First-principles data

Q: What does DFT-r2SCAN give for orthorhombic Ti<sub>3</sub>V<sub>2</sub>Al [Cmmm, no. 65]?
A: The density of electronic states g(E) within roughly 0.4 eV on either side of the Fermi level is 1.475 states/eV per atom, the shear modulus (VRH average) is 36.55 GPa, the Young's modulus (Voigt–Reuss–Hill average) is 100.5 GPa, the Voigt-Reuss-Hill Poisson ratio ν<sub>VRH</sub> is 0.375, the longitudinal wave speed c<sub>L</sub> in a polycrystal is 6.116 km s⁻¹ and the speed of sound (shear waves, polycrystal) is 2.737 km s⁻¹.

Task: estimate the MACE-MPA-0 (machine-learned potential) result for orthorhombic PtNiCu<sub>3</sub> [Imm2, no. 44].
Answer: lowest zone-center optical phonon frequency (negative if imaginary) 84.32 cm^-1

Q: What does DD-RSH-CAM give for Re replacing Sb (next to 6 Se) in rhombohedral Sb<sub>2</sub>Se<sub>2</sub>Te [R3m, no. 160] (7.14% Re-doped)?
A: The net magnetic moment of the simulation cell (spin only) is 2 μ_B and the largest local magnetic moment (spin contribution) is 1.968 μ_B.

Q: What does DFT-PBEsol give for neutral antisite Ag on the Au sublattice (13-fold site) in tetragonal Au<sub>4</sub>Ag<sub>3</sub>Al [P4/mmm, no. 123] (32-site supercell, all Δμ = 0 relative to the elemental phases)?
A: The defect formation enthalpy ΔH<sub>f</sub> is 0.29 eV.

Q: What does DFT (LDA) give for Ti3Pd2PtIn3 [P-62m]?
A: The total magnetic moment per atom is 0.00 μB per atom.

Q: What does DFT-PBEsol give for tetragonal Nb<sub>8</sub>Ru (101) [I4/mmm, no. 139] (6.1 Å thin film)?
A: The density of electronic states g(E) within roughly 0.2 eV on either side of the Fermi level is 1.158 states/eV per atom.

Task: estimate the MACE-MPA-0 (machine-learned potential) result for Ga replacing As (3-fold site) in monoclinic As<sub>2</sub>Se<sub>3</sub> [C2/m, no. 12] (sublattice concentration 1/12) (remark: doubtful: it includes the strain energy of another functional's geometry).
Answer: substitution energy -0.81 eV

Q: What does DFT-r2SCAN give for rhombohedral CdSnO<sub>3</sub> [R3c, no. 161]?
A: The hole eff. mass (directional harmonic avg.) is 2.173 m_0, the shear modulus (VRH average) is 79.53 GPa, the Young's modulus (Voigt–Reuss–Hill average) is 207.2 GPa, the C11 is 320.3 GPa, the C12 is 152.4 GPa and the C13 is 115.8 GPa.

Q: What does optB88-vdW give for neutral C at an interstitial site in hexagonal IrCu<sub>3</sub> [P6<sub>3</sub>/mmc, no. 194] (supercell size: 24 atoms, chemical potential limit: Cu-rich) (remark: doubtful: it includes the strain energy of another functional's geometry)?
A: The defect formation enthalpy ΔH<sub>f</sub> is 1.22 eV.

Task: estimate the PET-OMat-S (machine-learned potential) result for orthorhombic Mg<sub>3</sub>Te<sub>2</sub>Se [Immm, no. 71].
Answer: compression modulus 49 GPa

Task: estimate the DFT-PBEsol result for tetragonal ordered Cs<sub>0.5</sub>Rb<sub>0.5</sub>Sn<sub>2</sub>Br<sub>5</sub> [I422, no. 97].
Answer: ΔH<sub>f</sub> -1.20 eV/atom

Task: estimate the DFT-r2SCAN result for TaNbMo2Co10Al2 [Imm2].
Answer: cell volume per atom 11.9 A^3/atom

Q: What does DFT-HSE06 give for trigonal ordered Nb<sub>2</sub>Mn<sub>3</sub>Si<sub>0.5</sub>Ge<sub>0.5</sub> [P-3m1, no. 164] (remark: doubtful)?
A: The ΔH<sub>f</sub> is 0.01 eV/atom.

Q: What does DFT-r2SCAN give for Co replacing Cr (next to 8 Cr) in cubic V<sub>3</sub>Cr<sub>5</sub> [Im-3m, no. 229] (sublattice concentration 1/20)?
A: The lattice parameter a is 5.749 Å, the ⟨d⟩ from the doped site to its 8 NNs is 2.503 Å and the atomic volume change ΔΩ/Ω<sub>0</sub> is -0.353 %.

Q: What does MACE-MPA-0 (machine-learned potential) give for orthorhombic LaCe<sub>3</sub>In<sub>2</sub>Ge<sub>4</sub> [Amm2, no. 38]?
A: The cell volume per atom is 25.1 A^3/atom.

Q: What does DFT-HSE06 give for Te replacing S (site 3 of 5) in monoclinic ordered Mg<sub>0.125</sub>Zn<sub>0.875</sub>S<sub>0.625</sub>Se<sub>0.375</sub> [Cm, no. 8] (sublattice concentration 1/10)?
A: The calculated maximum gap around the Fermi energy is 2.424 eV and the calculated highest occupied to lowest unoccupied eigenvalue gap is 2.424 eV.